Simulation summary

Formula & Symmetry & Case & Functional & Remark & Result \\
\hline
one Zr atom on free-standing 1L 1H-MoS2 with a 21.8°-misoriented 5-7 tilt boundary with S-S bonds & - & saddle-point geometry for through-sheet diffusion & r²SCAN+rVV10 & the spin state depends on the k-mesh & Hirshfeld moment of Zr 0.00 μB; net spin moment 2 μB \\
pristine W(110) & - & C atom (in CO; bonded to O, and to 3 W of the surface) of the adsorbed product of the step Mo(CO)6 → Mo(CO)5* + CO*, surface coverage 0.88 nm⁻² & PBEsol ΔSCF on r²SCAN+rVV10 geometries & its lab check passed, but had no case like this; the product may have lower forms & core-level C 1s binding energy (from the Fermi level, calibrated to one measured line) 284.87 eV \\
CH2CHCH(ads) → C2H2(ads) + CH2(ads) on δ-Ni2Si(100) with Ni termination, axes b < a < c & - & - & harmonic transition-state theory on RPBE//rev-vdW-DF2 & the surface itself rearranges & log10 of the forward rate constant in s⁻¹ (200 °C) -0.6; log10 of the forward rate constant in s⁻¹ (300 °C) 1.7; log10 of the forward rate constant in s⁻¹ (400 °C) 3.3; log10 of the backward rate constant in s⁻¹ (300 °C, per site at unit coverages) 6.7 \\
a free-standing (100) film of 6 cation layers cut from polar orthorhombic (Pca21) ZrO2 & - & polar axis c, in-plane lattice relaxed, with areas as cut, bare & PBEsol on r²SCAN+rVV10 geometries & not checked against measurements; the film left that phase as it relaxed, and what it became depends on the search & excess energy per surface area (mean of both faces, relative to the crystal) 1.039 J/m²; energy relative to the bulk monoclinic (P21/c) phase 330.6 meV per cation; magnitude of the difference between its faces' vacuum levels 0.00 eV \\
the gas-phase ion-pair formation e⁻ + In(CF3)3 → In(CF3)2⁺ + CF3⁻ + e⁻ & - & - & B2GP-PLYP-D3(BJ)//ωB97X-D3(BJ) & not checked against measurements & thermochemical threshold energy at 0 K 8.34 eV \\
diamond cubic Si & Fd-3m & interstitial Tc, charge 0, spin 1/2, about D2d symmetry, nucleus: Si with 4 Si at 2.36 Å, 5.93 Å from the atom with the most spin, mean of 8 alike & HSE06 & sensitive to the k-mesh; the isotropic part lacks core polarization & isotropic ²⁹Si hyperfine coupling a -7.66 MHz; axial ²⁹Si hyperfine coupling b (A∥ = a + 2b) -0.53 MHz \\
Co(Me-amd)2 adsorbed on Co(0001) & - & Me-amd: N,N'-dimethylacetamidinate & rev-vdW-DF2 & - & shortest bond from adsorbate Co to surface Co 2.31 Å; shortest bond from adsorbate N to surface Co 1.96 Å; shortest bond from adsorbate C to surface Co 2.09 Å; longest Co-N bond length within the adsorbate 1.96 Å; longest C-N bond length within the adsorbate 1.47 Å; C-C bond length within the adsorbate 1.50 Å \\
anatase TiO2 & - & Hf-for-Ti substitution (Hf_{Ti}), atoms exchanged with reservoirs of the pure elements & r²SCAN with HSE06 band edges & not checked against measurements & formation energy with Fermi level in mid gap -0.98 eV; most stable charge with Fermi level in mid gap 0.00 e \\